Simulation summary

| Compound | Symmetry | System | Theory | Result |
|---|---|---|---|---|
| tetragonal RbNaMg$_{2}$As$_{2}$ | P4mm, No. 99 | - | DFT-HSE06 | average volume per atom 27.2 Å^3/atom |
| BaSrSbCl | R3m | - | PBEsol+D3(BJ) | conduction-band effective mass 0.35 m0 |
| monoclinic PbZn$_{3}$Se$_{2}$Te$_{2}$ | Cm, No. 8 | - | DFT-r2SCAN | conduction-band effective mass 0.19 m0 |
| trigonal Cd$_{4}$SeTe$_{3}$ | P3m1, No. 156 | - | GW (G₀W₀@HSE06) | calculated direct band gap 1.460 eV |
| cubic ZrTaMo$_{2}$ | Fm$\bar{3}$m, No. 225 | - | optB88-vdW | calculated energy gap 0.00 eV |
| tetragonal BaScGeF | P4/nmm, No. 129 | - | DD-r²SCANH | calculated energy gap 1.62 eV |
| BiSb3O8 | C2 | +3% biaxial strain in the (001) plane | DFT-PBEsol | static ε$_{r}$ 24.4 |
| orthorhombic Cs$_{2}$MgI$_{3}$Cl | Immm, No. 71 | - | DFT-PBEsol | E$_{form}$ -1.66 eV atom⁻¹ |